Calculated properties

the monoclinic CuNiO2 (100) surface (space group C2/m) (9.7 Å thick) was studied in r2SCAN+rVV10 (remark: doubtful), where its electron affinity equals 4.46 eV.